Crystal  Symmetry  System  Functional  Remark  Result
Si (001) (2×1 phase, H-capped elsewhere)  -  band of the Ge-H stretch of GeH bonded to three Si (one mode per cell) at the reacting site after the step H2O(g) → OH* + H* (at the two atoms of one dimer (bare Si and bare Ge)), A_cell = 2.4 nm²  rev-vdW-DF2  the product may have lower forms  harmonic frequency 1988 cm^-1
amorphous InGaZnO4 slab bearing 6.9 OH per square nanometer of surface  -  band of the Al-Cl stretch of Cl bonded to Al (one mode per cell) at the reacting site after the step O-AlCl2* + H2O → O-AlCl(OH)* + HCl (earlier: AlCl3 monomer binds at O-H and loses Cl as HCl), A_cell = 1.2 nm²  r2SCAN+rVV10  such values missed their lab check in r2SCAN+rVV10; one small patch, and a learned potential made the glass; noisy force constants; the product may have lower forms  harmonic frequency 529 cm^-1; harmonic wavenumber after deuteration (H → D) 514 cm^-1
(101)-oriented alpha-cristobalite SiO2 with 4.9 Q3 Si-OH surface sites per nm²  -  band of the O-H stretch of weakly hydrogen-bonded OH bonded to Si (the lower in wavenumber of 2 such; one mode per cell) at the reacting site before the step Hf-O-H* + AlMe3 → Hf-O-AlMe2* + CH4 (earlier: HfCl4 binds at O-H and loses Cl as HCl, then H2O replaces the grafted group's Cl with OH, releasing HCl (three times)), A_cell = 1.6 nm²  DFT-PBEsol  such values missed their lab check in r2SCAN+rVV10  harmonic frequency 3479 cm^-1
tungstenite (WS2)  P63/mmc  molybdenum–hydrogen defect pair (Mo_W–H_i), 2H polytype, at the measured lattice, charge 0, Cs symmetry, local vibrational mode: the 3rd highest of 4, a bend or wag of H across its bond to S  DFT-r2SCAN  -  harmonic vibrational frequency 595 cm^-1
ZnS(110) (B3 structure) with a partially dissociated H2S layer (1:1 with surface Zn, one-third present as SH + H)  -  band of the free S-H stretch of hydrogen-bonded SH2 bonded to Zn (mixed with the S-H stretch of SH bonded to Zn; one mode per cell), A_cell = 1.2 nm²  DFT-PBEsol  -  harmonic frequency 2574 cm^-1
zinc-blende GaP  F-43m  Te on P's site next to interstitial H, charge 0, C3v symmetry, local vibrational mode: the highest of 2, mainly a stretch of Ga-H  HSE06 at r2SCAN's lattice  the cell may be too small  harmonic vibrational frequency (64-site supercell, single k-point) 1637 cm^-1
ZrSiO4  I41/amd  phosphorus–hydrogen defect pair (P_Si–H_i), charge -2, C1 symmetry, local vibrational mode: the highest of 2, mainly a stretch of P-H  DFT-r2SCAN  the structure may be metastable in r2SCAN  harmonic vibrational frequency 2552 cm^-1; harmonic wavenumber with deuterium substituted for the hydrogen atom of the defect 1832 cm^-1
CaF2  Fm-3m  sodium–oxygen defect pair (NaCa–OF), charge +2, Cs symmetry, local vibrational mode: the 2nd highest of 2  PBEsol at r2SCAN's lattice  the structure may be metastable in r2SCAN; the structure changed as it relaxed  harmonic vibrational frequency (72-site supercell, single k-point) 556 cm^-1
clean Mo(110) surface  -  band of the symmetric C-H stretch of CH3 bonded to Si (one mode per cell) at the reacting site before the step F* + SiMe3* → SiMe3F (earlier: SiMe3F dissociates at its bond to F), A_cell = 1.1 nm²  r2SCAN+rVV10  such values missed their lab check in r2SCAN+rVV10  harmonic frequency 2994 cm^-1; Morse-corrected vibrational frequency 2865 cm^-1; harmonic wavenumber after deuteration (H → D) 2150 cm^-1
clean Ir(111) surface  -  band of the skeletal bend at CH bonded to two C and Pt (mixed with the skeletal bend at C bonded to three C; the higher in wavenumber of 2 such; one mode per cell) at the reacting site after the step Pt(MeCp)Me3 → Pt(MeCp)Me2* + Me*, A_cell = 1.0 nm²  rev-vdW-DF2  such values missed their lab check in r2SCAN+rVV10; other bonds also changed, which the equation doesn't show; the product may have lower forms  harmonic frequency 564 cm^-1
hexagonal La2O3  P-3m1  Al on La's site next to Hf on La's site, charge +1, C1 but nearly Cs symmetry, local vibrational mode: the 2nd highest of 5, mainly a stretch of O-Al  DFT-r2SCAN  its lab check passed, but had no case like this  harmonic vibrational frequency 695 cm^-1; harmonic LVM frequency with one ¹⁶O located 1.78 Å from the defect Al replaced by ¹⁸O 675 cm^-1
bare W(110)  -  band of the C-C stretch of CH bonded to two C and Ru (the lower in wavenumber of 2 such; one mode per cell) at the reacting site after the step RuCp2 → Ru(C5H5)* + C5H5*, 1.1 nm² cell  rev-vdW-DF2  such values missed their lab check in r2SCAN+rVV10; the product may have lower forms  harmonic frequency 1106 cm^-1
bare rutile SnO2(110)  -  band of the Sn-O stretch of O bonded to Mo and two Sn (3 modes per cell) at the reacting site after the step MoO2Cl2 → MoO2Cl* + Cl*, A_cell = 1.3 nm²  DFT-PBEsol  such values missed their lab check in r2SCAN+rVV10; the product may have lower forms; less sure, as it couples to atoms that were held  intensity-weighted average harmonic wavenumber 471 cm^-1
diamond-cubic Ge  Fd-3m  Al on Ge's site next to As on Ge's site, at the measured lattice, charge 0, C3v symmetry, local vibrational mode: the highest of 2, 2-fold degenerate  RPBE  -  harmonic vibrational frequency (64-site supercell, single k-point) 390 cm^-1
clean Ru(0001) surface  -  band of the bend of CH bonded to two C and Ru (mixed with the C-C stretch of CH bonded to two C and Ru; the 2nd highest in wavenumber of 7 such; 2 modes per cell) at the reacting site after the step C5H5* → C5H4* + H* (earlier: Cp is adsorbed alone), A_cell = 1.0 nm²  rev-vdW-DF2  such values missed their lab check in r2SCAN+rVV10; the product may have lower forms  intensity-weighted average harmonic wavenumber 1209 cm^-1
hydroxylated m-HfO2(001) (7.6 μ-OH per nm²)  -  band of the O-H stretch of hydrogen-bonded OH bonded to two Hf (one mode per cell) at the reacting site after the step O-H* + O-MoO2Cl* → (O)2MoO2* + HCl (earlier: MoO2Cl2 binds at O-H and loses Cl as HCl), A_cell = 1.1 nm²  DFT-PBEsol  such values missed their lab check in r2SCAN+rVV10; the product may have lower forms  harmonic frequency 2551 cm^-1
wurtzite GaN  P63mc  Be on Ga's site next to Mn on Ga's site, charge +1, Cs symmetry, local vibrational mode: the highest of 3 found about its light atoms, in a phonon gap  PBEsol at r2SCAN's lattice  its lab check passed, but had no case like this  harmonic vibrational frequency 456 cm^-1
β-Si3N4(0001) surface terminated with 6.0 NH2 and 6.0 NH per nm²  -  band of the C-C stretch of CH2 bonded to C and Si (mixed with the rock of CH3 bonded to C; the higher in wavenumber of 2 such; one mode per cell) at the reacting site after the step N-H* + Si(nPr)Cl3 → N-Si(nPr)Cl2* + HCl, A_cell = 1.5 nm²  DFT-PBEsol  such values missed their lab check in r2SCAN+rVV10; the product may have lower forms  harmonic frequency 1067 cm^-1
monoclinic ZrO2  P21/c  La on Zr's site next to N on O's site, charge 0, at a 4-fold site of O, C1 symmetry, local vibrational mode: the only one, mainly a stretch of O-N  RPBE at r2SCAN's lattice  its lab check passed, but had no case like this; may lie within the host's longitudinal optical band  harmonic vibrational frequency 809 cm^-1
zinc-blende GaAs  F-43m  N on As's site next to Se on As's site, charge +1, Cs symmetry, local vibrational mode: the 3rd highest of 3  PBEsol at r2SCAN's lattice  -  harmonic vibrational frequency (64-site supercell, single k-point) 427 cm^-1
2H-MoS2  P63/mmc  carbon–tungsten defect pair (CS–WMo), 2H polytype, at the measured lattice, charge -1, Cs symmetry, local vibrational mode: the highest of 3, mainly a stretch of W-C  RPBE  -  harmonic vibrational frequency 612 cm^-1
clean Cu(111) surface  -  band of the symmetric C-H stretch of CH3 bonded to N (2 modes per cell) at the reacting site after the step SiMe3(NMe2) → SiMe3* + NMe2*, A_cell = 0.9 nm²  DFT-PBEsol  such values missed their lab check in r2SCAN+rVV10; the product may have lower forms  intensity-weighted average harmonic wavenumber 2796 cm^-1
wurtzite AlN  P63mc  B on Al's site next to a vacancy of N, charge +2, Cs symmetry, local vibrational mode: the 2nd highest of 2  DFT-r2SCAN  -  harmonic vibrational frequency 952 cm^-1; harmonic wavenumber ν̃ after ¹¹B → ¹⁰B isotope substitution of the defect boron atom 980 cm^-1
cubic Y2O3  Ia-3  hafnium–hydrogen defect pair (Hf_Y–H_i), charge 0, C1 symmetry, local vibrational mode: the 3rd highest of 3  RPBE at r2SCAN's lattice  -  harmonic vibrational frequency 930 cm^-1